{"formula": "Mo1 S3 Te1 Zr1", "sg": "P3m1", "xc": "rVV10", "elastic constant C33 [GPa]": 50.47, "elastic constant C44 [GPa]": 8.06, "Poisson's ratio (Hill average)": 0.302}
{"formula": "Al1 Zr4", "sg": "I4/m", "xc": "DFT (PBEsol)", "elastic constant C33 [GPa]": 123.4, "elastic constant C44 [GPa]": 58.63, "Drude plasma energy (mean over directions) [eV]": 3.723, "Drude plasma energy (in the basal plane) [eV]": 3.529, "Drude plasma energy (along c) [eV]": 4.083, "resistivity times mean free path, ρλ (mean over directions) [10⁻¹⁶ Ω m²]": 11.35}